Simulation summary

## Eu$_{4}$Ag$_{3}$InAs$_{4}$ (P$\bar{6}$m2), pressurized to 1.5 GPa
LDA results
ΔV/V: -2.492 %

## YSc$_{2}$InN$_{4}$ (P4mm), pressurized to 2.5 GPa
PBE results
ΔV/V: -1.449 %

## Cu$_{2}$In$_{5}$ (I4/mmm), pressurized to 2 GPa
PBE results
ΔV/V: -3.766 %

## Ti$_{6}$AlSiC$_{4}$ (P$\bar{6}$m2), pressurized to 8 GPa
PBE results
ΔV/V: -4.213 %

## Si$_{2}$GeSn (P3m1), pressurized to 1 GPa
PBE results
ΔV/V: -1.545 %

## Mg$_{2}$Co$_{3}$Cu$_{3}$C$_{2}$ (P$\bar{4}$m2), pressurized to 2.5 GPa
r²SCAN results
ΔV/V: -1.366 %

## CrFeCuGa (P4mm), pressurized to 12 GPa
PBE results
ΔV/V: -8.373 %

## PbSi$_{3}$CGe$_{3}$ (R3m), pressurized to 3 GPa
r²SCAN results
ΔV/V: -3.252 %

## CuIn$_{2}$ (P$\bar{3}$m1), pressurized to 2 GPa
PBEsol results
ΔV/V: -3.013 %

## Ni$_{3}$Cu$_{3}$Sn$_{2}$ (R$\bar{3}$m), pressurized to 16 GPa
PBE results
ΔV/V: -8.809 %

## VTa2NbN4 (P3m1), at 4.5 GPa
r²SCAN results
ΔV/V: -1.764 %

## AgCuCl$_{2}$ (P3m1), pressurized to 2 GPa
PBE results
ΔV/V: -5.211 %

## AgCuPdSn (R3m), pressurized to 6 GPa
r²SCAN results
ΔV/V: -4.304 %

## BaAl2ZrO6 (R32), at 2 GPa
PBE results
ΔV/V: -1.255 %

## YbZnS$_{2}$ (R$\bar{3}$m), pressurized to 2 GPa
PBE results
ΔV/V: -2.521 %

## MgZnO$_{2}$ (R3m), pressurized to 12 GPa
PBE results
ΔV/V: -7.908 %

## GaAl$_{2}$PAs$_{2}$ (P3m1), pressurized to 1.5 GPa
PBEsol results
ΔV/V: -1.870 %

## TiMoAlC (P-3m1), at 6 GPa
PBEsol results
ΔV/V: -3.277 %

## α-BiFeO$_{3}$, pressurized to 20 GPa
PBE results
ΔV/V: -13.35 %

## BaTiV$_{2}$O$_{8}$ (I$\bar{4}$m2), pressurized to 3 GPa
LDA results
ΔV/V: -2.226 %

## wurtzite MgTe (P6$_{3}$mc), pressurized to 1 GPa
PBEsol results
ΔV/V: -2.579 %

## HgZnSe$_{2}$ (P3m1), pressurized to 0.5 GPa
PBE results
ΔV/V: -1.009 %

## rhombohedral Sb, pressurized to 6 GPa
PBE results
ΔV/V: -11.85 %

## NiAuSi$_{4}$ (P4/mmm), pressurized to 1.5 GPa
PBE results
ΔV/V: -1.244 %

## YAlO$_{3}$ (R32), pressurized to 4 GPa
PBEsol results
ΔV/V: -2.131 %

## SbAgSn$_{2}$Al$_{2}$ (P$\bar{6}$m2), pressurized to 3 GPa
PBE results
ΔV/V: -4.692 %

## 2H-SiC (P6$_{3}$mc), pressurized to 15 GPa
PBE results
ΔV/V: -6.042 %

## wurtzite InP (P63mc), at 1.5 GPa
PBE results
ΔV/V: -2.350 %

## Bi2SbS3 (P-3m1), at 1 GPa
LDA results
ΔV/V: -1.497 %

## MnS (P6$_{3}$/mmc), pressurized to 9 GPa
PBE results
ΔV/V: -18.62 %

## GaAlP$_{2}$ (P3m1), pressurized to 4 GPa
r²SCAN results
ΔV/V: -4.034 %

## LaLuAl$_{2}$O$_{6}$ (I$\bar{4}$2m), pressurized to 1.5 GPa
PBE results
ΔV/V: -0.775 %